Computed values

When SiI4(ads) on a-HfO2, OH site density 6.7 /nm² (coverage 0.84 per nm², reacted: split into SiI3 (on O) and I (on Hf), 1 I-Si bond opened) is calculated with HSE06-D3//r²SCAN+rVV10 (remark: not checked against measurements; one small patch, and a learned potential made the glass; other products may be lower), the E_ads for reactive adsorption from the gas phase (negative if exothermic) is -2.90 eV.
We ran harmonic transition-state theory on optB88-vdW//rev-vdW-DF2 on TiF_ads + H_ads -> Ti_ads + HF_ads on Al3Ti(110) (Al-terminated) (remark: the same calculation in rev-vdW-DF2 missed its lab check on barriers) and found that its 300 °C reverse rate constant per site at unit coverages, log10(k/s⁻¹) is 10.1.
When Ni in hcp Ru at the symmetric tilt grain boundary with boundary plane (11-22) and rotation axis [1-100] (substituting for Ru 2.3 Å from the boundary plane, one solute atom per 0.95 nm²) is calculated with r²SCAN (remark: this method missed its lab check), the solute segregation energy, referenced to a substitutional site in bulk Ru (negative values favour segregation) is -0.04 eV.
When the reaction Si-F + H2O → Si-OH + HF of one molecule with one Si-F bond in F-doped silicon oxide (SiOF) with 7 at.% F (amorphous Si36F8O68 model) (at one 1.58 Å bond picked as typical, with the attacked Si bonded to F at 1.58, O at 1.60, O at 1.60 and O at 1.63 Å, and the leaving F to 1 Si) is calculated with PBE0-D3(BJ) on r²SCAN+rVV10 geometries (remark: not checked against measurements; the glass is a bond-switching model), the pre-reaction complex (PRC) formation energy from the free gas molecule and the empty glass host is -0.42 eV.
We ran ωB97X-D3(BJ) on the reactant complex of the gas-phase insertion NbH3Cp2 + SiH2 → NbH2(SiH3)Cp2 (singlet) and found that its d(Nb–H) for the bond broken by the reaction is 1.83 Å, its Mayer bond order of the Nb–H bond broken in the reaction is 0.55, its Nb-Si internuclear distance for the bond formed in going from reactants to products is 3.11 Å, its Nb–Si Mayer BO (bond made in the reaction) is 0.48, its Si-H internuclear distance for the bond formed in going from reactants to products is 1.73 Å and its Si–H Mayer BO (bond made in the reaction) is 0.39.
When an In atom (bonded to 6 O at 2.11 to 2.53 Å) in amorphous mixed oxide of indium, gallium and zinc in the atomic proportions 2:1:1 (defect-free, quenched sample 1) is calculated with r²SCAN with semicore states (remark: such values missed their lab check, which had only other elements; a learned potential made the glass), the ¹¹⁵In quadrupolar coupling constant C_Q is -195 MHz.
When a C atom (in a molecule with no bond to the surface; bonded to 2 H and 2 C) of intact adsorbed (3-aminopropyl)triethoxysilane on amorphous SiO2 with 4.1 OH per nm² (coverage 0.69 per nm²) is calculated with r²SCAN ΔSCF on r²SCAN+rVV10 geometries (remark: its lab check passed, but had no case like this; one small patch, and a learned potential made the glass; the surface is metastable, as it has a lower form), the C 1s XPS binding energy referred to the vacuum level of the surface before adsorption and calibrated to a single measured peak is 290.64 eV.
We ran transition-state theory on HSE06-D3(BJ)//r²SCAN+rVV10 with a CCSD(T) cluster correction on the etch step (*N)2(*NH)GeF + HCl(g) → (*N)2GeClF···*NH2 (HCl adding across the Ge-N back bond (to *NH); Ge in place of the reacting Si atom) on β-Si3N4(0001) with 6.0 NH2 and 6.0 NH per nm² (1.50 nm² cell) (remark: r2SCAN+rVV10 missed its lab check on barriers; a higher saddle may lie on the way; a proton is already shared or passed in the adsorbed state) and found that its log₁₀[k(25 °C)/s⁻¹] for reaction from the adsorbed complex is -6.6, its log₁₀[k(250 °C)/s⁻¹] for reaction from the adsorbed complex is 1.8 and its log₁₀[k(600 °C)/s⁻¹] for reaction from the adsorbed complex is 6.4.